Simulation summary

| crystal | space group | case | method | remark | result | experimental value |
|---|---|---|---|---|---|---|
| tetragonal LaPdAsF | No. 129 | - | PET-MAD-S 1.6 (machine-learned potential) | doubtful: it relaxed to a cell whose proportions differ from the given one's by over 8% | formation energy -2.24 eV/atom | - |
| orthorhombic GeS2 (germanium(IV) sulfide) | No. 72 | in the unit cell of SiS2 | PET-OMAD-S+D3(BJ) (machine-learned potential) | - | lowest optical phonon at the zone centre (negative if imaginary) 84.50 cm⁻¹ | - |
| 1T-manganese diselenide | - | ε_biax = +1.5% in the (0001) plane | rVV10 | - | density of states within about 0.2 eV of the Fermi level 0.510 states/eV per atom; mean Fermi velocity 2.819 10⁵ m/s; spin polarisation near the Fermi level -13.74 %; largest spin moment on one atom 3.081 μB; energy relative to the unstrained cell 2.125 meV/atom; mean in-plane stress, positive in tension 1.141 GPa | unstrained MnSe2 (cubic, Pa-3): ordered moment = 5 μB (for Mn, 4.2 K) |
| monoclinic Cd6S5Se | No. 12 | - | r2SCAN | without LO-TO splitting | highest zone-center phonon frequency 268 cm-1 | - |